crystal	system	functional	remark	average length of the stretching bonds [Å]
hydroxylated (101) face of α-cristobalite SiO2 with 4.9 OH nm⁻² present as single silanols	band of the antisymmetric Sn-N stretch of N bonded to two C and Sn (mixed with the skeletal bend at N bonded to two C and Sn; 2 modes per cell) at the reacting site after the step O-SiMe3* + Sn(NMe2)4 → O-Sn(NMe2)3* + SiMe3(NMe2) (earlier: SiMe3(NMe2) binds at O-H and loses NMe2 as HNMe2), A_cell = 1.6 nm²	rev-vdW-DF2	the product may have lower forms	2.065